First-principles data

According to r2SCAN meta-GGA, a Zn atom (bonded to 4 O; 2.94 Å from the defect) at an O vacancy holding one H (charge +1; as H on metal; the missing O was bonded to 1 In, 1 Ga and 1 Zn; nearest metals Ga at 2.0 Å, Zn at 2.0 Å, In at 2.5 Å, Zn at 3.2 Å and In at 3.4 Å) in amorphous InGaZnO4 (remark: not checked against measurements; a learned potential made the glass; without the cell's charged background, about 0.2 eV higher per unit of positive charge; with the core hole its sign may differ) has a Zn 1s binding energy shift in the initial-state approximation, relative to the Zn mean in the pristine film of 0.00 eV and a defect-induced initial-state shift in the Zn 1s binding energy of the same atom of 0.04 eV.